Simulation summary

Crystal & Symmetry & Method & Result \\
\hline
Cu4AlGa & Pmmm & GGA-PBEsol & bulk modulus 143 GPa \\
PbCaZnS$_3$ & Cmcm & HSE06 hybrid DFT & calculated band gap 2.9 eV \\